Relaxed structures from a DFT study of these cases:
- interstitial He in MoN (Pnma)
- a neutral Mo vacancy in MoN (Pnma)
- He trapped at a vacancy of Mo in MoN (Pnma)
- a neutral N vacancy in MoN (Pnma)
- He trapped at a vacancy of N in MoN (Pnma)
- He migration by the interstitial mechanism in MoN (Pnma)

They can include metastable forms, forms that only their symmetry keeps from distorting, and reference structures, such as a clean host or a free molecule. Many lattices were held, and may come from another functional. Learned potentials proposed many of the starting structures, and made any amorphous part.

A supercell (1 He, 48 Mo and 48 N atoms), relaxed in r2SCAN:
97
Lattice="-5.6243 -8.5706 0 -5.6243 8.5706 0 -5.6243 0 -10.0441" pbc="T T T"
N -12.511 2.162 -9.759
N -12.605 -3.558 -9.638
N -12.54 -0.748 -9.649
N -6.982 -0.693 -9.635
N -6.92 2.122 -9.633
N -12.542 4.997 -9.65
Mo -8.456 -4.832 -8.953
Mo -14.067 0.547 -8.985
Mo -8.432 -2.184 -8.95
Mo -14.072 -2.096 -8.912
Mo -8.448 0.78 -8.909
Mo -8.431 3.51 -8.942
Mo -11.258 -2.196 -8.666
Mo -11.255 3.528 -8.664
Mo -11.256 -4.957 -8.638
Mo -5.636 0.677 -8.65
Mo -11.247 0.762 -8.646
Mo -11.251 6.481 -8.646
N -9.819 -6.435 -7.983
N -9.769 -0.727 -7.982
He -13.384 2.131 -8.018
N -9.77 4.993 -7.982
N -9.748 -3.545 -7.904
N -9.769 2.167 -7.909
N -9.749 7.878 -7.903
N -12.778 -2.138 -7.129
N -7.106 -2.122 -7.129
N -7.159 0.73 -7.12
N -7.109 3.575 -7.124
N -12.732 3.67 -7.071
N -12.658 0.642 -7.044
Mo -11.267 -3.517 -6.4
Mo -11.241 -0.776 -6.426
Mo -5.643 -0.662 -6.402
Mo -5.65 2.109 -6.432
Mo -11.277 2.207 -6.399
Mo -11.245 4.99 -6.421
Mo -8.437 -3.505 -6.153
Mo -14.06 -0.659 -6.152
Mo -8.454 2.206 -6.155
Mo -8.459 -0.754 -6.131
Mo -8.457 4.963 -6.134
Mo -8.474 -6.462 -6.032
N -9.911 -4.971 -5.46
N -9.927 0.744 -5.465
N -9.917 6.468 -5.452
N -9.951 -2.168 -5.386
N -4.326 0.7 -5.401
N -9.96 3.561 -5.399
N -6.975 -6.431 -4.59
N -6.898 -3.562 -4.611
N -12.525 -0.722 -4.608
N -6.982 -0.72 -4.613
N -6.914 2.145 -4.616
N -6.98 4.992 -4.614
Mo -8.428 -4.935 -3.897
Mo -8.43 -2.206 -3.892
Mo -2.805 0.644 -3.88
Mo -8.432 0.767 -3.915
Mo -8.435 3.512 -3.894
Mo -8.431 6.481 -3.912
Mo -5.615 3.616 -3.655
Mo -5.625 -5.048 -3.61
Mo -11.25 -2.193 -3.617
Mo -5.616 -2.09 -3.649
Mo -5.625 0.667 -3.625
Mo -11.239 0.759 -3.638
N -9.769 -0.723 -2.951
N -4.12 2.133 -2.962
N -9.747 -3.571 -2.887
N -4.142 -3.577 -2.949
N -4.121 -0.71 -2.886
N -9.75 2.143 -2.892
N -7.127 -7.865 -2.132
N -7.118 -5.011 -2.063
N -7.131 -2.154 -2.143
N -7.128 0.701 -2.082
N -7.13 3.568 -2.148
N -7.13 6.42 -2.072
Mo -5.635 -6.484 -1.376
Mo -5.64 -3.525 -1.408
Mo -5.639 -0.771 -1.386
Mo -11.267 -0.688 -1.41
Mo -5.637 2.182 -1.425
Mo -5.637 4.948 -1.385
Mo -8.454 -0.799 -1.159
Mo -8.45 4.933 -1.16
Mo -8.461 -3.526 -1.108
Mo -2.838 -0.652 -1.104
Mo -2.826 2.071 -1.135
Mo -8.454 2.198 -1.114
N -4.347 -4.986 -0.412
N -4.292 -2.163 -0.412
N -9.977 -2.133 -0.409
N -9.906 0.687 -0.417
N -4.349 0.726 -0.415
N -4.286 3.546 -0.42

A supercell (1 He, 47 Mo and 48 N atoms), relaxed in r2SCAN:
96
Lattice="-5.6243 -8.5706 0 -5.6243 8.5706 0 -5.6243 0 -10.0441" pbc="T T T"
N -6.905 2.144 -9.652
N -12.53 5.004 -9.652
N -12.596 -3.578 -9.619
N -12.533 -0.712 -9.64
N -6.954 -0.715 -9.579
N -12.594 2.147 -9.62
Mo -8.42 -4.925 -8.918
Mo -8.437 -2.216 -8.931
Mo -14.051 -2.082 -8.942
Mo -14.053 0.655 -8.936
Mo -8.432 0.789 -8.937
Mo -8.426 3.497 -8.912
Mo -11.241 -4.988 -8.658
Mo -11.233 -2.17 -8.66
Mo -11.243 0.742 -8.671
Mo -11.259 6.458 -8.659
Mo -5.623 0.688 -8.65
Mo -11.229 3.559 -8.649
N -9.72 -6.412 -7.969
N -9.737 -0.704 -7.977
N -9.721 5.006 -7.97
N -9.756 -3.576 -7.928
N -9.757 2.121 -7.926
N -9.75 7.843 -7.926
N -7.128 -2.151 -7.119
N -12.728 -2.139 -7.127
N -12.769 0.7 -7.109
N -7.092 0.71 -7.135
N -12.715 3.578 -7.129
N -7.131 3.555 -7.113
Mo -11.254 -3.596 -6.415
Mo -11.251 -0.693 -6.425
Mo -5.628 -0.743 -6.412
Mo -11.254 2.106 -6.412
Mo -5.613 2.158 -6.429
Mo -11.239 5.023 -6.43
Mo -8.436 -3.614 -6.169
Mo -8.434 2.065 -6.172
Mo -8.434 -6.378 -6.125
Mo -14.064 -0.773 -6.133
Mo -8.437 -0.671 -6.134
Mo -8.436 5.045 -6.125
N -9.906 -2.151 -5.466
N -4.278 0.711 -5.453
N -9.91 3.557 -5.459
N -9.942 -4.995 -5.413
N -9.938 0.712 -5.418
N -9.941 6.42 -5.406
N -6.918 -3.578 -4.655
N -6.92 2.141 -4.655
N -6.95 -6.422 -4.586
N -12.538 -0.717 -4.629
N -6.945 -0.706 -4.58
N -6.949 5.011 -4.589
Mo -8.422 -4.948 -3.89
Mo -8.425 -2.186 -3.918
Mo -2.798 0.659 -3.878
Mo -8.425 0.766 -3.892
Mo -8.421 3.528 -3.919
Mo -8.426 6.496 -3.852
Mo -5.606 -4.956 -3.639
Mo -5.618 -2.195 -3.618
Mo -11.233 -2.113 -3.632
Mo -11.234 0.693 -3.625
Mo -5.612 0.77 -3.621
Mo -5.612 3.537 -3.632
N -4.223 -0.712 -2.994
N -9.761 -3.577 -2.922
N -4.097 -3.566 -2.915
N -9.737 -0.71 -2.925
N -4.101 2.147 -2.917
N -9.76 2.153 -2.923
N -7.069 -7.817 -2.102
N -7.105 -4.986 -2.108
N -7.121 -2.152 -2.084
N -7.117 0.725 -2.091
N -7.109 3.562 -2.103
N -7.077 6.4 -2.113
Mo -5.629 -6.428 -1.416
Mo -5.62 -3.54 -1.374
Mo -11.358 -0.723 -1.41
Mo -5.565 -0.707 -1.396
Mo -5.618 2.098 -1.377
Mo -5.633 5.022 -1.414
He -2.853 -0.709 -1.24
Mo -8.451 -3.621 -1.098
Mo -8.445 -0.708 -1.127
Mo -8.449 2.185 -1.099
Mo -2.808 2.157 -1.146
Mo -8.435 4.992 -1.141
N -4.304 -4.968 -0.394
N -4.314 -2.178 -0.38
N -9.935 -2.13 -0.414
N -9.936 0.706 -0.42
N -4.315 0.749 -0.372
N -4.308 3.542 -0.402

A supercell (1 He, 48 Mo and 47 N atoms), relaxed in r2SCAN:
96
Lattice="-5.6243 -8.5706 0 -5.6243 8.5706 0 -5.6243 0 -10.0441" pbc="T T T"
He -10.297 -4.145 -9.934
N -12.572 -0.715 -9.657
N -12.554 -3.568 -9.623
N -6.942 -0.721 -9.629
N -6.953 2.133 -9.646
N -12.549 2.16 -9.614
N -12.573 4.974 -9.648
Mo -14.049 -2.16 -8.934
Mo -8.431 -2.16 -8.946
Mo -14.051 0.736 -8.925
Mo -8.435 0.696 -8.93
Mo -8.437 3.587 -8.93
Mo -8.387 -5.029 -8.803
Mo -11.24 -2.065 -8.665
Mo -5.617 0.735 -8.66
Mo -11.231 3.622 -8.668
Mo -11.306 -5.108 -8.585
Mo -11.238 0.655 -8.65
Mo -11.239 6.396 -8.646
N -9.763 2.139 -7.967
N -9.764 7.858 -7.962
N -9.755 -6.439 -7.928
N -9.781 -3.607 -7.946
N -9.73 -0.723 -7.922
N -9.725 5.008 -7.925
N -12.759 -2.135 -7.154
N -7.137 0.708 -7.153
N -7.117 -2.16 -7.105
N -12.73 0.707 -7.105
N -7.104 3.549 -7.078
N -12.707 3.573 -7.11
Mo -11.258 -3.515 -6.413
Mo -11.255 -0.76 -6.395
Mo -5.629 -0.695 -6.421
Mo -5.634 2.069 -6.381
Mo -11.243 2.166 -6.434
Mo -11.247 4.979 -6.413
Mo -8.432 -6.378 -6.184
Mo -8.452 -3.641 -6.153
Mo -8.438 -0.681 -6.154
Mo -14.067 -0.732 -6.131
Mo -8.451 2.088 -6.124
Mo -8.432 5.039 -6.141
N -9.966 -5.028 -5.441
N -9.909 -2.137 -5.433
N -9.954 0.69 -5.424
N -4.288 0.728 -5.424
N -9.903 3.581 -5.444
N -9.935 6.412 -5.431
N -6.915 -6.431 -4.627
N -6.982 -3.578 -4.613
N -12.582 -0.738 -4.614
N -6.91 -0.7 -4.624
N -6.967 2.122 -4.604
N -6.904 5.008 -4.601
Mo -8.427 -5.063 -3.907
Mo -8.423 -2.091 -3.913
Mo -8.427 0.664 -3.881
Mo -2.794 0.75 -3.903
Mo -8.42 3.612 -3.913
Mo -8.43 6.362 -3.872
Mo -5.624 -2.158 -3.67
Mo -5.614 -4.982 -3.649
Mo -11.23 -2.1 -3.622
Mo -11.242 0.67 -3.646
Mo -5.611 0.751 -3.622
Mo -5.611 3.52 -3.643
N -9.747 -3.58 -2.955
N -4.129 -0.725 -2.954
N -4.138 -3.579 -2.919
N -9.748 -0.709 -2.893
N -9.759 2.141 -2.931
N -4.115 2.14 -2.887
N -7.126 -7.844 -2.111
N -7.132 -5.005 -2.107
N -7.121 -2.138 -2.122
N -7.12 0.724 -2.091
N -7.138 3.573 -2.109
N -7.078 6.444 -2.104
Mo -5.672 -3.537 -1.49
Mo -5.645 -6.425 -1.427
Mo -11.25 -0.654 -1.376
Mo -5.632 -0.716 -1.406
Mo -5.638 2.176 -1.378
Mo -5.611 4.947 -1.403
Mo -8.383 5.074 -1.185
Mo -8.451 -3.543 -1.117
Mo -8.451 -0.727 -1.123
Mo -2.818 -0.713 -1.14
Mo -2.829 2.123 -1.103
Mo -8.46 2.16 -1.093
N -4.297 -2.14 -0.46
N -9.954 -2.143 -0.417
N -9.927 0.749 -0.405
N -4.322 0.702 -0.416
N -4.283 3.582 -0.407

A supercell (1 He, 48 Mo and 47 N atoms), relaxed in r2SCAN:
96
Lattice="-5.6243 -8.5706 0 -5.6243 8.5706 0 -5.6243 0 -10.0441" pbc="T T T"
He -10.302 -5.837 -9.927
N -12.562 -3.564 -9.663
N -6.938 -0.718 -9.673
N -12.568 2.169 -9.665
N -12.592 -0.698 -9.614
N -6.955 2.146 -9.605
N -12.57 4.988 -9.602
Mo -14.062 -2.178 -8.939
Mo -8.434 -2.105 -8.922
Mo -8.432 0.679 -8.941
Mo -14.066 0.803 -8.935
Mo -8.441 3.618 -8.917
Mo -8.385 -5.029 -8.798
Mo -11.247 -2.163 -8.657
Mo -5.622 0.637 -8.666
Mo -11.232 3.52 -8.671
Mo -11.311 -4.888 -8.571
Mo -11.243 0.757 -8.645
Mo -11.24 6.494 -8.646
N -9.807 -6.39 -7.926
N -9.748 -3.555 -7.946
N -9.785 -0.712 -7.945
N -9.713 2.139 -7.943
N -9.783 5.008 -7.944
N -9.719 7.87 -7.94
N -12.769 -2.142 -7.155
N -7.139 0.699 -7.157
N -7.109 -2.116 -7.102
N -12.743 0.751 -7.103
N -12.714 3.571 -7.115
N -7.114 3.614 -7.071
Mo -11.256 -3.488 -6.376
Mo -11.268 -0.729 -6.419
Mo -5.624 -0.655 -6.396
Mo -5.648 2.091 -6.409
Mo -11.24 2.179 -6.411
Mo -11.258 4.979 -6.43
Mo -8.453 -6.349 -6.176
Mo -8.444 -3.626 -6.164
Mo -8.447 -0.679 -6.157
Mo -14.071 -0.746 -6.127
Mo -8.44 2.099 -6.119
Mo -8.455 5.077 -6.143
N -9.976 -4.985 -5.438
N -9.909 -2.134 -5.423
N -9.95 0.717 -5.43
N -4.286 0.733 -5.431
N -9.901 3.586 -5.444
N -9.964 6.444 -5.42
N -6.941 -6.418 -4.653
N -6.97 -3.568 -4.594
N -12.579 -0.729 -4.589
N -6.925 -0.685 -4.649
N -6.952 2.132 -4.567
N -6.934 5.027 -4.636
Mo -8.435 -5.051 -3.905
Mo -8.427 -2.068 -3.898
Mo -8.434 0.67 -3.871
Mo -2.804 0.766 -3.909
Mo -8.431 3.624 -3.911
Mo -8.438 6.369 -3.868
Mo -5.617 -5.026 -3.654
Mo -11.256 0.735 -3.67
Mo -11.238 -2.19 -3.621
Mo -5.628 -2.096 -3.645
Mo -5.607 0.664 -3.625
Mo -5.62 3.626 -3.642
N -9.725 -3.577 -2.921
N -4.16 -3.573 -2.905
N -9.786 -0.704 -2.926
N -4.109 -0.729 -2.923
N -9.746 2.143 -2.947
N -4.146 2.153 -2.921
N -7.128 -7.844 -2.108
N -7.129 -5.014 -2.122
N -7.139 -2.14 -2.1
N -7.077 0.683 -2.111
N -7.145 3.581 -2.102
N -7.119 6.402 -2.094
Mo -5.664 -6.463 -1.494
Mo -5.659 -3.566 -1.429
Mo -5.627 -0.771 -1.374
Mo -11.269 -0.71 -1.404
Mo -5.621 2.194 -1.4
Mo -5.634 4.966 -1.374
Mo -8.384 2.052 -1.204
Mo -8.451 -3.591 -1.125
Mo -8.449 -0.694 -1.124
Mo -2.829 -0.736 -1.139
Mo -2.832 2.152 -1.099
Mo -8.456 5.004 -1.09
N -4.319 -2.172 -0.397
N -9.936 -2.142 -0.426
N -9.934 0.722 -0.447
N -4.322 0.708 -0.425
N -4.301 3.57 -0.394

A supercell (1 He, 48 Mo and 47 N atoms), relaxed in r2SCAN:
96
Lattice="-5.6243 -8.5706 0 -5.6243 8.5706 0 -5.6243 0 -10.0441" pbc="T T T"
He -10.165 -5.569 -9.881
N -12.532 -3.565 -9.633
N -12.618 -0.693 -9.637
N -6.912 -0.711 -9.642
N -6.986 2.149 -9.638
N -12.531 2.171 -9.64
N -12.6 4.995 -9.633
Mo -14.06 -2.182 -8.944
Mo -8.434 -2.096 -8.924
Mo -8.436 0.666 -8.945
Mo -14.061 0.817 -8.93
Mo -8.443 3.639 -8.912
Mo -8.374 -5.037 -8.792
Mo -11.248 -2.067 -8.672
Mo -5.627 0.768 -8.657
Mo -11.231 3.635 -8.678
Mo -11.335 -5.052 -8.556
Mo -11.246 0.664 -8.645
Mo -11.245 6.398 -8.647
N -9.804 -3.567 -7.984
N -9.758 2.148 -7.974
N -9.77 7.881 -7.981
N -9.767 -6.399 -7.884
N -9.743 -0.71 -7.909
N -9.738 5.018 -7.91
N -12.767 -2.135 -7.165
N -7.148 0.71 -7.16
N -7.11 -2.151 -7.098
N -12.741 0.718 -7.096
N -12.72 3.575 -7.128
N -7.131 3.579 -7.059
Mo -11.263 -3.504 -6.409
Mo -11.258 -0.764 -6.399
Mo -5.634 -0.669 -6.426
Mo -5.641 2.063 -6.361
Mo -11.248 2.18 -6.434
Mo -11.249 4.958 -6.405
Mo -8.449 -3.65 -6.197
Mo -14.071 -0.768 -6.161
Mo -8.45 -6.356 -6.138
Mo -8.45 -0.676 -6.13
Mo -8.451 2.069 -6.145
Mo -8.451 5.074 -6.117
N -9.981 -4.985 -5.432
N -9.91 -2.159 -5.43
N -9.962 0.717 -5.427
N -4.279 0.704 -5.431
N -9.895 3.562 -5.447
N -9.971 6.45 -5.422
N -6.982 -6.411 -4.606
N -6.935 -3.566 -4.634
N -12.547 -0.732 -4.631
N -6.961 -0.681 -4.613
N -6.923 2.132 -4.603
N -6.965 5.029 -4.596
Mo -8.436 -4.926 -3.897
Mo -8.427 -2.179 -3.903
Mo -2.805 0.657 -3.907
Mo -8.436 0.788 -3.862
Mo -8.431 3.527 -3.912
Mo -8.435 6.49 -3.869
Mo -5.616 -5.011 -3.654
Mo -5.633 -2.095 -3.652
Mo -11.26 0.728 -3.675
Mo -11.234 -2.162 -3.623
Mo -5.612 0.688 -3.624
Mo -5.623 3.615 -3.644
N -4.145 -3.552 -2.95
N -9.76 -0.686 -2.951
N -4.123 2.164 -2.957
N -9.747 -3.577 -2.886
N -4.135 -0.723 -2.887
N -9.771 2.146 -2.908
N -7.142 -7.864 -2.103
N -7.117 -4.987 -2.124
N -7.154 -2.142 -2.095
N -7.085 0.71 -2.11
N -7.145 3.571 -2.104
N -7.095 6.433 -2.102
Mo -5.682 -6.473 -1.495
Mo -5.641 -3.544 -1.448
Mo -5.639 -0.765 -1.377
Mo -11.255 -0.679 -1.395
Mo -5.608 2.197 -1.395
Mo -5.635 4.962 -1.382
Mo -8.38 2.065 -1.192
Mo -8.439 -3.605 -1.123
Mo -8.464 -0.667 -1.126
Mo -2.824 -0.749 -1.143
Mo -2.841 2.175 -1.106
Mo -8.438 5.038 -1.117
N -9.933 -2.155 -0.433
N -4.32 -2.154 -0.399
N -4.315 0.694 -0.432
N -9.953 0.805 -0.41
N -4.304 3.597 -0.386
